First-principles data

We ran r2SCAN with HSE06 band edges on Ru$_{i}$ in ordered Mg$_{0.125}$Zn$_{0.875}$Se (space group F$\bar{4}$3m, #216) (atomically ordered alloy) (remark: a lower state may be missing) and found that its highest stable charge is 2 e and its lowest stable charge is 0.00 e.
We ran DD-RSH-CAM on Zr$_{Sb}$ in BiSbTe$_{3}$ (space group P2/m, #10) (atomically ordered alloy) (remark: a further charge may be stable; this method missed its lab check) and found that its highest stable charge is 1 e and its lowest stable charge is 0.00 e.
We ran HSE06 on B$_{Y}$ in yttrium aluminum garnet (Y$_{3}$Al$_{5}$O$_{12}$) (remark: a charge may not be stable; a further charge may be stable) and found that its highest stable charge is 1 e.
When Br on P's site in Ga3AlP4 (space group P-43m) (an ordered alloy) is calculated with r2SCAN with HSE06 band edges (remark: a further charge may be stable), the highest stable charge is 2 e and the lowest stable charge is 0.00 e.
When Ar$_{i}$ in cubic SrTiO$_{3}$ is calculated with DD-RSH-CAM (remark: the carriers may be the host's own; a lower state may be missing; this method missed its lab check), the highest stable charge is 2 e.
We ran HSE06 on vanadium replacing Ta in ferroelectric LiTaO$_{3}$ (remark: the carriers may be the host's own; a charge may not be stable; a further charge may be stable; this method missed its lab check) and found that its highest stable charge is 4 e.
When La$_{Nb}$ in B-Nb$_{2}$O$_{5}$ (space group C2/c, #15) is calculated with DD-RSH-CAM (remark: a further charge may be stable), the highest stable charge is 2 e and the lowest stable charge is -2 e.
We ran r2SCAN+rVV10 with HSE06 band edges on Gd$_{Cd}$ in ordered Mg$_{0.75}$Cd$_{0.25}$Te (space group P$\bar{4}$3m, #215) (atomically ordered alloy) (remark: a further charge may be stable; this method missed its lab check) and found that its highest stable charge is 1 e and its lowest stable charge is 0.00 e.
We ran HSE06 on Pt$_{As}$ in monoclinic As$_{2}$Se$_{3}$ (space group P2$_{1}$/c, #14) (Wyckoff position 4e, coordinated by 3 Se at 2.42 Å on average) and found that its highest stable charge is 1 e and its lowest stable charge is -3 e.
When Ar$_{i}$ in alpha-Ga$_{2}$O$_{3}$ (space group R$\bar{3}$c, #167) is calculated with HSE06 (remark: the carriers may be the host's own; a lower state may be missing; the guest may have taken a host atom's site; a further charge may be stable; this method missed its lab check), the highest stable charge is 4 e.
When Bi$_{Ge}$ in cristobalite-like GeSe$_{2}$ (space group I$\bar{4}$2d, #122) is calculated with DD-RSH-CAM (remark: this method missed its lab check), the highest stable charge is 1 e and the lowest stable charge is -1 e.
When Ta on Si's site in Si2CN4 (space group Aea2) is calculated with r2SCAN with HSE06 band edges (remark: a further charge may be stable; this method missed its lab check), the highest stable charge is 1 e.
When Se$_{Sb}$ in InSb-I is calculated with DD-RSH-CAM (remark: a further charge may be stable; this method missed its lab check), the highest stable charge is 1 e and the lowest stable charge is 0.00 e.
When interstitial Pd in Cu2O (space group Pn-3m) is calculated with HSE06 (remark: a lower state may be missing; a further charge may be stable; this method missed its lab check), the highest stable charge is 1 e and the lowest stable charge is -1 e.
We ran DD-RSH-CAM on Ge on As's site in Ga7AlAs8 (space group F-43m) (an ordered alloy, on the 16e site with 4 Ga neighbours at a mean 2.46 Å) (remark: this method missed its lab check) and found that its highest stable charge is 0.00 e and its lowest stable charge is -1 e.
We ran r2SCAN+rVV10 with HSE06 band edges on Mg$_{Al}$ in ordered AlSb$_{0.75}$As$_{0.25}$ (space group P$\bar{4}$3m, #215) (atomically ordered alloy) (remark: this method missed its lab check) and found that its highest stable charge is 0.00 e and its lowest stable charge is -1 e.